Computed values

When La32RuBi15Sb15Te (Pm-3m) is calculated with r2SCAN+rVV10, the net spin moment is 0.00 μB per atom.

We ran r2SCAN on neodymium manganese silicide (Nd3MnSi5) (P-62m) (remark: 4f moments left out) and found that its net spin moment is 0.33 μB per atom.

When magnesium hafnium selenide (MgHfSe3) (P6322) is calculated with HSE06, the computed VBM–CBM gap is 1.40 eV.

When intermetallic Nb3WIr2Pt6 (Pmm2) is calculated with r2SCAN, the formation energy per atom is -0.63 eV atom⁻¹.

We ran r2SCAN+rVV10, against HSE06's band edges on the Si_As defect in magnesium gallium tin arsenide (MgGa2SnAs4) (I-42m) and found that its depth of the defect's deepest level from the nearer band edge is 0.43 eV and its silicon acceptor ionization energy is 0.43 eV.

When Cd5(SH)2S3BrCl (Pmn21) is calculated with HSE06+D3, the computed smallest direct gap is 2.33 eV, the computed band-gap energy (incl. SOC) is 2.33 eV, the density is 4.26 g/cm3 and the signed distance to the hull of all other phases (positive above) is 31 meV atom⁻¹.

We ran r2SCAN+rVV10 on CsGa(SO4)2 (P-3) and found that its formation energy per atom is -1.83 eV atom⁻¹.

When Cu5AuGe5BO18 (P1) is calculated with r2SCAN+U, the lowest energy among non-FM spin configurations, referenced to FM is -17 meV per magnetic atom.